DFT results

Task: estimate the HSE06 (relaxed in HSE06) result for a substitutional nitrogen impurity (N_O) in amorphous In-Ga-Zn-O of composition In:Ga:Zn = 1:4:1 (O site originally coordinated by three Ga atoms at 1.83, 1.87 and 1.97 Å) (remark: a learned potential made the glass; not checked against measurements, and a related check on crystals missed; one site in one model).
Answer: energy change on filling the oxygen vacancy from ½N2 (charge 0 before and -1 after, Fermi level at the conduction band edge, negative if favourable) -0.74 eV and energy change on filling the oxygen vacancy from ½N2 (charge +2 before and -1 after, Fermi level at the conduction band edge, negative if favourable) -1.50 eV

Task: estimate the DFT-HSE06 result for F-doped amorphous Ga-Zn-O (one F_O, Ga:Zn = 2:1) (O site originally coordinated by three Ga atoms at 1.86, 1.92 and 2.02 Å) (remark: a learned potential made the glass; not checked against measurements; one site in one model).
Answer: energy change on filling the oxygen vacancy from ½F2 (charge 0 before and +1 after, Fermi level at the conduction band edge, negative if favourable) -4.37 eV and energy change on filling the oxygen vacancy from ½F2 (charge +2 before and +1 after, Fermi level at the conduction band edge, negative if favourable) -4.76 eV

Task: estimate the HSE06 (relaxed in HSE06) result for Cl-doped amorphous Ga-Zn-O (one Cl_O, Ga:Zn = 1:2) (site: O, original bonds: O–Ga 1.83 Å, O–Ga 1.85 Å, O–Zn 1.99 Å) (remark: a learned potential made the glass; not checked against measurements; one site in one model; includes a lasting rearrangement of the glass).
Answer: energy change on filling the oxygen vacancy from ½Cl2 (charge 0 before and +1 after, Fermi level at the conduction band edge, negative if favourable) -1.56 eV and energy change on filling the oxygen vacancy from ½Cl2 (charge +2 before and +1 after, Fermi level at the conduction band edge, negative if favourable) -3.17 eV

Task: estimate the DFT-r2SCAN result for F on O's site in amorphous InGaZnO4 (cooled at 270 K/ps) (at an O site originally bonded to Ga at 1.82 Å, In at 2.13 Å, In at 2.18 Å) (remark: a learned potential made the glass; not checked against measurements; one site in one model).
Answer: energy change on filling the oxygen vacancy from ½F2 (charge 0 before and +1 after, Fermi level at the conduction band edge, negative if favourable) -4.79 eV and energy change on filling the oxygen vacancy from ½F2 (charge +2 before and +1 after, Fermi level at the conduction band edge, negative if favourable) -4.61 eV

Task: estimate the DFT-r2SCAN result for F-doped amorphous Ga-Zn-O (one F_O, Ga:Zn = 1:5) (site: O, original bonds: O–Ga 1.82 Å, O–Ga 1.84 Å, O–Zn 1.98 Å) (remark: a learned potential made the glass; not checked against measurements; one site in one model).
Answer: energy change on filling the oxygen vacancy from ½F2 (charge 0 before and +1 after, Fermi level at the conduction band edge, negative if favourable) -4.54 eV and energy change on filling the oxygen vacancy from ½F2 (charge +2 before and +1 after, Fermi level at the conduction band edge, negative if favourable) -4.31 eV

Task: estimate the DFT-r2SCAN result for F-doped amorphous In-Zn-O (one F_O, In:Zn = 1:5) (per-site values, averaged) (remark: a learned potential made the glass; not checked against measurements; the sites that gave a value needn't be typical).
Answer: energy change on filling the oxygen vacancy from ½F2 (charge 0 before and +1 after, Fermi level at the conduction band edge, negative if favourable) -5.04 eV and energy change on filling the oxygen vacancy from ½F2 (charge +2 before and +1 after, Fermi level at the conduction band edge, negative if favourable) -4.23 eV

Q: What does HISS give for a substitutional fluorine impurity (F_O) in amorphous In2O3 (O site originally coordinated by four In atoms at 2.15, 2.17, 2.20 and 2.33 Å) (remark: a learned potential made the glass; not checked against measurements; one site in one model)?
A: The energy change on filling the oxygen vacancy from ½F2 (charge 0 before and +1 after, Fermi level at the conduction band edge, negative if favourable) is -4.12 eV and the energy change on filling the oxygen vacancy from ½F2 (charge +2 before and +1 after, Fermi level at the conduction band edge, negative if favourable) is -4.30 eV.

Q: What does DFT-HSE06 give for a substitutional fluorine impurity (F_O) in amorphous In-Ga-Zn-O of composition In:Ga:Zn = 4:2:3 (O site with Zn–O = 1.94 Å and In–O = 2.12, 2.24, 2.28 Å before defect formation) (remark: a learned potential made the glass; not checked against measurements; one site in one model)?
A: The energy change on filling the oxygen vacancy from ½F2 (charge 0 before and +1 after, Fermi level at the conduction band edge, negative if favourable) is -4.48 eV and the energy change on filling the oxygen vacancy from ½F2 (charge +2 before and +1 after, Fermi level at the conduction band edge, negative if favourable) is -4.51 eV.

Task: estimate the DFT-HSE06 result for N-doped amorphous In-Ga-O (one N_O, In:Ga = 3:1) (O site originally coordinated by three In atoms at 2.06, 2.07 and 2.10 Å) (remark: a learned potential made the glass; not checked against measurements, and a related check on crystals missed; one site in one model).
Answer: energy change on filling the oxygen vacancy from ½N2 (charge 0 before and -1 after, Fermi level at the conduction band edge, negative if favourable) 1.72 eV and energy change on filling the oxygen vacancy from ½N2 (charge +2 before and -1 after, Fermi level at the conduction band edge, negative if favourable) 2.37 eV

Q: What does DFT-r2SCAN give for Cl-doped amorphous In-Ga-O (one Cl_O, In:Ga = 2:1) (in place of an O atom that was bonded to two Ga (1.87, 1.89 Å) and two In (2.41, 2.47 Å)) (remark: a learned potential made the glass; not checked against measurements; one site in one model)?
A: The energy change on filling the oxygen vacancy from ½Cl2 (charge 0 before and +1 after, Fermi level at the conduction band edge, negative if favourable) is -2.13 eV and the energy change on filling the oxygen vacancy from ½Cl2 (charge +2 before and +1 after, Fermi level at the conduction band edge, negative if favourable) is -1.23 eV.

Task: estimate the DFT-r2SCAN result for a substitutional nitrogen impurity (N_O) in amorphous In-Ga-Zn-O of composition In:Ga:Zn = 5:1:6 (O site coordinated by two Zn (2.02, 2.24 Å) and two In (2.14, 2.36 Å) in the pristine host) (remark: a learned potential made the glass; not checked against measurements, and a related check on crystals missed; one site in one model).
Answer: energy change on filling the oxygen vacancy from ½N2 (charge 0 before and -1 after, Fermi level at the conduction band edge, negative if favourable) 1.30 eV and energy change on filling the oxygen vacancy from ½N2 (charge +2 before and -1 after, Fermi level at the conduction band edge, negative if favourable) 1.95 eV

Q: What does HSE06 (relaxed in HSE06) give for N-doped amorphous In-Ga-O (one N_O, In:Ga = 1:5) (site: O, original bonds: O–Ga 1.87 Å, O–Ga 1.89 Å, O–In 2.13 Å) (remark: a learned potential made the glass; not checked against measurements, and a related check on crystals missed; one site in one model)?
A: The energy change on filling the oxygen vacancy from ½N2 (charge 0 before and -1 after, Fermi level at the conduction band edge, negative if favourable) is -0.80 eV.